{"compound": "ZrSnO3", "space_group": "R-3, #148", "method": "HSE06+D3", "ΔE_f [eV per atom]": -2.5}
{"compound": "FeCo7", "space_group": "Im-3m, #229", "system": "reaction: uptake_S", "method": "the RPA on a reaction (on r²SCAN's orbitals)", "energy released on reaction with solid S (RPA) [eV per S atom]": 0.96}